Calculated properties

Formula; Space group; Functional; Remark; E_form [eV per atom]
Sn3NbGa2N2; P3m1, trigonal; HSE06; -; 0.1
Pb3HgSe4; P4/mmm, tetragonal; GGA-PBEsol; -; -0.4
MgTiIrGa; F-43m, cubic; HSE06; -; -0.7
ZrTi2Se6; R-3, rhombohedral; r2SCAN+D3(BJ); -; -1.4
Pt5IrGe2Si; Amm2; HSE06; -; -0.5
TiTeS; Cm; LDA; doubtful: it includes the strain energy of another functional's geometry; -1.0
MgPtO3; R3c; GGA-PBEsol; -; -1.5
Ti4GeC2Sb; P-6m2, hexagonal; GGA-PBEsol; -; -0.8
Ti3VC3N; Amm2, orthorhombic; r2SCAN+D3(BJ)-ATM+SOC; -; -1.2
Sr2AuGe; Amm2, orthorhombic; rev-vdW-DF2; -; -0.6
ZnTl2SnAs4; I-42m, tetragonal; LDA; -; 0.0
CuSiAsS; R3m, rhombohedral; HSE06; doubtful: it includes the strain energy of another functional's geometry; -0.4
ZrPtS3Te; P3m1, trigonal; LDA; -; -0.9
LaRuRh; Imma, orthorhombic; OFR2; doubtful: it includes the strain energy of another functional's geometry; -0.4
CuSiP2; P-4m2, tetragonal; PET-OMat-S (machine-learned potential); -; -0.2
ZrTaNb2Ge2; P4mm; WC; doubtful: it includes the strain energy of another functional's geometry; -0.5